Within rev-vdW-DF2, the bond scission of adsorbed CH$_{2}$CH that gives CH$_{2}$* and CH* on Si-terminated WSi$_{2}$(112) with the tetragonal crystal structure (remark: the surface itself rearranges) is found to have a TS bond distance of the cleaving C–C bond of 1.82 Å, a magnitude of the TS imaginary frequency with the slab atoms held fixed of 342 cm-1, a net Bader charge of the adsorbate at the transition state of -1.88 e and a zero-point energy contribution to the forward activation barrier of -0.07 eV. the surface reaction CCHCCHC_ads → CCHC_ads + CHC_ads over Ru(0001) was studied in rev-vdW-DF2, where its TS bond distance of the cleaving C–C bond equals 2.12 Å, its magnitude of the TS imaginary frequency with the slab atoms held fixed equals 346 cm-1, its net Bader charge of the adsorbate at the transition state equals -1.42 e and its zero-point energy contribution to the forward activation barrier equals -0.09 eV. Within rev-vdW-DF2, the reaction CCHCHCC* → CHCHCC* + C* on Mo(111) (remark: a much lower path may exist) is found to have a TS bond distance of the cleaving C–C bond of 1.80 Å, a magnitude of the TS imaginary frequency with the slab atoms held fixed of 230 cm-1, a net Bader charge of the adsorbate at the transition state of -2.89 e and a zero-point energy contribution to the forward activation barrier of -0.08 eV. Within rev-vdW-DF2, the reaction chain-C6* → 2 CCC* on Si-terminated CoSi2(111) (chain-C6: a chain of bare carbon atoms) (remark: the surface itself rearranges; a much lower path may exist) is found to have a TS bond distance of the cleaving C–C bond of 2.08 Å, a magnitude of the TS imaginary frequency with the slab atoms held fixed of 458 cm-1, a net Bader charge of the adsorbate at the transition state of -4.48 e and a zero-point energy contribution to the forward activation barrier of -0.10 eV. Within rev-vdW-DF2, the surface reaction CCHCHCHCO_ads → CHCHCHC_ads + CO_ads over Ni(111) is found to have a TS bond distance of the cleaving C–C bond of 1.85 Å, a magnitude of the TS imaginary frequency with the slab atoms held fixed of 399 cm-1, a net Bader charge of the adsorbate at the transition state of -0.99 e and a zero-point energy contribution to the forward activation barrier of -0.06 eV. Within rev-vdW-DF2, the reaction CCHCC* → CHC* + C2* on Ir(211) is found to have a TS bond distance of the cleaving C–C bond of 2.03 Å, a magnitude of the TS imaginary frequency with the slab atoms held fixed of 439 cm-1, a net Bader charge of the adsorbate at the transition state of -0.93 e and a zero-point energy contribution to the forward activation barrier of -0.10 eV. the reaction CCN* → CN* + C* on Si-terminated IrSi(011) (axes b < a < c) was studied in rev-vdW-DF2, where its TS bond distance of the cleaving C–C bond equals 2.06 Å, its magnitude of the TS imaginary frequency with the slab atoms held fixed equals 307 cm-1, its net Bader charge of the adsorbate at the transition state equals -1.74 e and its zero-point energy contribution to the forward activation barrier equals -0.05 eV. CCCCC* → CCC* + C2* on Ni-terminated δ-Ni$_{2}$Si(100) (lattice parameters b < a < c) was studied in rev-vdW-DF2 (remark: the surface itself rearranges), where its TS bond distance of the cleaving C–C bond equals 1.85 Å, its magnitude of the TS imaginary frequency with the slab atoms held fixed equals 403 cm-1, its net Bader charge of the adsorbate at the transition state equals -2.54 e and its zero-point energy contribution to the forward activation barrier equals -0.05 eV. the reaction CH2C(C)CH2* → CH2CC* + CH2* on Al-terminated θ-CuAl2(001) was studied in rev-vdW-DF2, where its TS bond distance of the cleaving C–C bond equals 2.22 Å, its magnitude of the TS imaginary frequency with the slab atoms held fixed equals 346 cm-1, its net Bader charge of the adsorbate at the transition state equals -3.20 e and its zero-point energy contribution to the forward activation barrier equals -0.11 eV. scission of surface-bound CCCCC into surface-bound CCC and C2 on the Al/Rh termination of RhAl(110) was studied in rev-vdW-DF2, where its TS bond distance of the cleaving C–C bond equals 2.25 Å, its magnitude of the TS imaginary frequency with the slab atoms held fixed equals 278 cm-1, its net Bader charge of the adsorbate at the transition state equals -2.89 e and its zero-point energy contribution to the forward activation barrier equals -0.06 eV. Within rev-vdW-DF2, Mo$_{3}$Si(110), Si-terminated: cyclo[CCCHCHCH]* → CCHCHCHC* is found to have a TS bond distance of the cleaving C–C bond of 2.14 Å, a magnitude of the TS imaginary frequency with the slab atoms held fixed of 311 cm-1, a net Bader charge of the adsorbate at the transition state of -1.73 e and a zero-point energy contribution to the forward activation barrier of -0.08 eV. Within rev-vdW-DF2, scission of surface-bound CF$_{3}$CO into surface-bound CF$_{3}$ and CO on Rh(111) predosed with N to 4.0 atoms/nm² (simulation cell of 1.01 nm² in the surface plane) is found to have a TS bond distance of the cleaving C–C bond of 2.03 Å, a magnitude of the TS imaginary frequency with the slab atoms held fixed of 357 cm-1, a net Bader charge of the adsorbate at the transition state of -0.49 e and a zero-point energy contribution to the forward activation barrier of -0.08 eV.